ωB97M-V//ωB97X-D3(BJ) predicts that gaseous SiMe2(NHSiMe3) (name: dimethyl(trimethylsilylamido)silicon) has a r_rms (ionized orbital, vertical ionization) of 1.8 Å.
ωB97M-V//ωB97X-D3(BJ) predicts that gaseous PMe2(NCO) (name: (isocyanato)dimethylphosphine) has a r_rms (ionized orbital, vertical ionization) of 1.9 Å.